Calculated properties

We ran binary-encounter-Bethe (BEB) theory on Hartree-Fock orbitals with an ωB97M-V threshold on gaseous IrOBr2 (name: dibromooxoiridium) (remark: not checked against measurements; its ionization threshold is unsure) and found that its total cross section for ionization by electron impact at 12 eV is 0.290 Å².
We ran one-shot HSE06 on r2SCAN+rVV10 orbitals and geometries on an isolated AlN(110) slab of 10 cation planes built from the B1 (Fm-3m) phase (cell: 2×2, cell area: 46 Å², HF uptake: 2 per face per cell) (remark: not checked against measurements; sensitive to the arrangement of H) and found that its ΔIP vs. bare film (bulk VBM reference, mean of both surfaces) is -0.26 eV.
We ran ωB97M-V//r2SCAN+rVV10 on the ligand transfer F* + BCl3 → Cl* + BFCl2, which hands Cl to a top Sc atom (originally bonded to 6 F) on ScF$_{3}$(100) (6-fold coordinated site) (cell area 1.62 nm²) (remark: r2SCAN+rVV10 missed its lab check on barriers) and found that its intrinsic activation energy (relative to the adsorbed reactant) is 0.29 eV, its E$_{TS}$ relative to the separated reactants is -1.00 eV, its reverse barrier from the adsorbed products is 1.01 eV and its maximum energy climb along the path through desorption, from any state to a later one is 1.39 eV.
We ran r2SCAN+rVV10//rev-vdW-DF2 on Cl transfer to the surface (Al(CH$_{3}$)$_{2}$Cl* → Al(CH$_{3}$)$_{2}$* + Cl*) on the Al-terminated Al$_{3}$Ta(110) slab with a preadsorbed Br layer of 7.2 atoms nm⁻² (A = 1.4 nm²) (remark: the same calculation in rev-vdW-DF2 missed its lab check on clean surfaces' barriers; the layer has a lower arrangement that the search missed; the surface itself rearranges; counts from the reactant's rearranged layer; may include a further rebuilding of the surface; any barrier to entering the layer is left out) and found that its E$_{TS}$ − E(gas-phase reactant) is 0.06 eV.
When a surface Si atom (bonded to 3 Si, and to O of the adsorbate; 2.0 Å below the adsorbate-free surface's top heavy atom) beside reacted N2O (turned into CH3N2O (with CH3 from the slab, on Si)) on Si(111), with one CH3 on each top Si atom (coverage 0.87 per nm²) is calculated with PBEsol ΔSCF on r2SCAN+rVV10 geometries (remark: other products may be lower), the Si 2p3/2 binding energy (referenced to the vacuum level of the adsorbate-free surface, calibrated to one measured line) is 104.01 eV and the ΔBE(Si 2p3/2) vs. the substrate peak is 0.80 eV.
When a gain peak (mostly the bend of OH bonded to Si; the higher in wavenumber of 2 such) in the infrared difference spectrum (after less before, reacting groups only, field normal to the surface, 20 cm-1 line width) of the step O-H* + SiMe3(NEt2) → O-SiMe2(NEt2)* + CH4 on α-cristobalite SiO$_{2}$(101) surface with 4.9 single silanol groups per nm² (simulation cell of 1.6 nm²) is calculated with r2SCAN+rVV10 (remark: such values missed their lab check in r2SCAN+rVV10; the product may have lower forms), the wave number (harmonic) is 1269 1/cm.
We ran r²SCAN on an O atom (bonded to 2 In and 1 Ga; 3.72 Å from the defect) at interstitial H (charge +1; as a hydroxyl; nearest metals Ga at 2.5 Å, In at 2.5 Å, In at 2.6 Å, In at 2.6 Å and In at 3.1 Å) in amorphous indium gallium oxide with an atomic In:Ga ratio of 3:1 (remark: such values missed their lab check; a learned potential made the glass) and found that its electric quadrupole coupling constant C_Q of the O-17 nucleus is 4.29 MHz and its quadrupolar asymmetry is 0.18.
When La on Zr's site next to interstitial H in HfZrO4 (space group Pc) (an ordered alloy, in its lowest form at each charge) is calculated with HSE (remark: not checked against measurements), the E$_{f}$(strained) − E$_{f}$(unstrained) for q = -2 at E$_{F}$ = E$_{VBM}$, hydrostatic ΔV/V$_{0}$ = -1.5% is 321 meV, the E$_{f}$(strained) − E$_{f}$(unstrained) for q = -2 at E$_{F}$ = E$_{VBM}$, hydrostatic ΔV/V$_{0}$ = +1.5% is -299 meV, the E$_{form}$(ε$_{biax}$ = -2%) − E$_{form}$(ε$_{biax}$ = 0), (001) plane, q = -2, E$_{F}$ = E$_{V}$ is 362 meV, the E$_{form}$(ε$_{biax}$ = +2%) − E$_{form}$(ε$_{biax}$ = 0), (001) plane, q = -2, E$_{F}$ = E$_{V}$ is -342 meV, the strain-induced shift in formation energy for charge state q = -2 with E$_{F}$ at the valence band maximum, uniaxial stress along [100], ε = -1% is 22 meV and the strain-induced shift in formation energy for charge state q = -2 with E$_{F}$ at the valence band maximum, uniaxial stress along [100], ε = +1% is -24 meV.
We ran CCSD(T)//ωB97X-D3(BJ) on the gas-phase dissociation HfF4(PH3) → HfF4 + PH3 (remark: not checked against measurements) and found that its 0 K bond dissociation energy is 0.41 eV.
We ran r2SCAN+rVV10 on a 6-atom Mn cluster on bare C54-TiSi$_{2}$(001) (no chemical reaction with the support) (remark: this method missed its lab check; rests on an intact structure that is metastable against reacting with the surface; the program warned about an electronic state; the thin slab distorts; the surface is metastable, as it has a lower form) and found that its energy difference between heaped or upright and flat-lying structures (former minus latter) is 0.45 eV.
When vacancy-compensated Mg-doped Hf$_{0.5}$Zr$_{0.5}$O$_{2}$ in the antipolar Pbca structure, 6.25% Mg on cation sites, 3.12% V_O on O sites (epitaxially strained to the (111) plane of the polar phase at 0% biaxial strain, in its own lowest-energy orientation, single Hf$_{15}$Zr$_{15}$Mg$_{2}$O$_{62}$ SQS) is calculated with r2SCAN+rVV10, the mean Bader charge on Mg atoms is 1.77 e, the mean Bader charge on Hf atoms is 2.72 e, the mean Bader charge on Zr atoms is 2.68 e and the mean Bader charge on O atoms is -1.36 e.
We ran PBEsol on HSE06 geometries on a defect pair of substitutional zinc on the gallium site and substitutional indium on the gallium site in beta-Ga$_{2}$O$_{3}$ (space group C2/m, no. 12) (charge 0, spin 1/2, on the Ga site with 4 O at a mean 1.84 Å and the Ga site with 6 O at a mean 2.00 Å, about Cs symmetry, nucleus: Zn with 4 O at 1.88 to 2.02 Å, part of the defect, 2.02 Å from the atom with the most spin) and found that its quadrupole coupling constant of ⁶⁷Zn is 22.0 MHz and its net spin within the atom's Voronoi cell is 0.050 electrons.